- B2NP (Pmn21): sX-LDA calculated VBM–CBM gap 0.63 eV
- GdO2 (gadolinium oxide) (Fm-3m): r2SCAN meta-GGA density of states within about 0.2 eV of the Fermi energy 0.738 states/eV per atom, average v_F 2.633 10⁵ m/s, degree of spin polarisation around E_F 100 %, largest on-site spin moment 6.853 μB, E − E(C2/m) 228.3 meV per atom